DFT results

compound, symmetry, system, theory, remark, result, experiment
AlGaSc2O6, P-6m2, -0.75% uniaxial strain along [1-100], PBEsol, -, hole eff. mass (directional harmonic avg.) 1.147 m_e; strain energy 0.406 meV per atom; uniaxial stress σ (positive in tension) -1.646 GPa, -
Ga3InTe4, P3m1, -, PBE+D3(BJ), doubtful: the gap is so narrow that the bands may be inverted, hole eff. mass (directional harmonic avg.) 0.089 m_e, -
MoWS2Se2, Pm, +3% biaxial strain in the (001) plane, GFN1-xTB (tight binding), doubtful: it relaxed to a cell whose proportions differ from the given one's by over 8%, hole eff. mass (directional harmonic avg.) 0.822 m_e; strain energy 18.71 meV per atom; avg. in-plane stress (+ = tension) 5.276 GPa, -
LaAlTe3, P3m1, -, LDA, -, hole eff. mass (directional harmonic avg.) 0.507 m_e, -
Li4RbCsCl6, C2/m, +0.5% biaxial strain in the (001) plane, PBE, -, hole eff. mass (directional harmonic avg.) 1.287 m_e; strain energy 0.101 meV per atom; avg. in-plane stress (+ = tension) 0.227 GPa, -
Ti2CaPbO6, Cmcm, -, PBE, -, hole eff. mass (directional harmonic avg.) 0.534 m_e, -
bismuth sulfide, -, "sheet, +6% uniaxial strain along a shortest lattice vector", PBE+D3, doubtful, hole eff. mass (directional harmonic avg.) 0.719 m_e, -
Ge2SnTiO6, P4/mmm, -, mBJ, -, hole eff. mass (directional harmonic avg.) 1.473 m_e, -
Zn3CdO4, Cm, "+2% uniaxial strain along [100], other dimensions held", PBE, doubtful: the gap is so narrow that the bands may be inverted, hole eff. mass (directional harmonic avg.) 0.211 m_e, -
InAlAsCl, R3m, -, rev-vdW-DF2, -, hole eff. mass (directional harmonic avg.) 0.750 m_e, -
anatase titanium dioxide, I4_1/amd, -3% biaxial strain in the (100) plane, r²SCAN, -, hole eff. mass (directional harmonic avg.) 1.426 m_e; strain energy 22.69 meV per atom; avg. in-plane stress (+ = tension) -11.50 GPa, "unstrained TiO2 (anatase, I41/amd): hole mass = 0.8 m_e"
SnAl2Ga2O8, C2/m, -1% biaxial strain in the (100) plane, PBEsol, doubtful, hole eff. mass (directional harmonic avg.) 3.647 m_e, -
phosphorus triiodide, R-3, at 2 GPa, LDA, -, hole eff. mass (directional harmonic avg.) 1.087 m_e, -
chalcopyrite magnesium silicon arsenide, -, -, PBE, -, hole eff. mass (directional harmonic avg.) 0.214 m_e, -
Zr2BiKO6, P4/mmm, -, optB88-vdW, doubtful, hole eff. mass (directional harmonic avg.) 1.836 m_e, -
Cd4Se3Te, Cm, +1.12% shear strain between [010] and [100], PBEsol, doubtful: the gap is so narrow that the bands may be inverted, hole eff. mass (directional harmonic avg.) 0.105 m_e, -
BeCd3S2Se2, Cmm2, -, PBEsol+D3(BJ), doubtful, hole eff. mass (directional harmonic avg.) 0.912 m_e, -
tungsten triselenide, P-42_1m, -, PBE, -, hole eff. mass (directional harmonic avg.) 1.543 m_e, -
double perovskite TiCa2SiO6, -, +3% biaxial strain in the (001) plane, r2SCAN+D3(BJ), doubtful, hole eff. mass (directional harmonic avg.) 1.101 m_e, -
B6P5N, Cm, +1.5% shear strain between [100] and [010], LDA, -, hole eff. mass (directional harmonic avg.) 0.322 m_e, -
SnGeSi8C10, Pm, -, GFN1-xTB (tight binding), -, hole eff. mass (directional harmonic avg.) 1.026 m_e, -
MoCl6, Im-3m, -, LDA, -, hole eff. mass (directional harmonic avg.) 2.615 m_e, -
CdZn2Te3, C2221, "+2.25% biaxial strain in the (100) plane, other dimensions held", PBE, -, hole eff. mass (directional harmonic avg.) 0.147 m_e; strain energy 7.738 meV per atom; avg. in-plane stress (+ = tension) 1.792 GPa, -
alpha-LiAlO2, R-3m, -, PBE+D3(BJ), -, hole eff. mass (directional harmonic avg.) 1.834 m_e, -